First-principles data

crystal & system & theory & remark & total electron-impact ionization cross section at 100 eV [Å²] & total electron-impact ionization cross section at 200 eV [Å²] & total electron-impact ionization cross section at 500 eV [Å²] & total electron-impact ionization cross section at 1000 eV [Å²] \\
\hline
gaseous SiF3(dmae) & name: (2-dimethylaminoethoxy)trifluorosilane & binary-encounter-Bethe (BEB) theory on G0W0 levels//ωB97X-D3(BJ) & not checked against measurements & 19.8 & 16.9 & 10.5 & 6.49 \\